Computed values

formula & system & functional & remark & mean length of the Mg atom's bonds to the host (in the top atomic layer (a covered site)) [Å] \\
\hline
H-covered GaN(0001)-2×2 with N adatoms & neutral Mg atom on Ga's site, 1.05 nm² cell & r2SCAN+rVV10 & includes a rearrangement of the surface; the polar slab has an unscreened field & 1.96 \\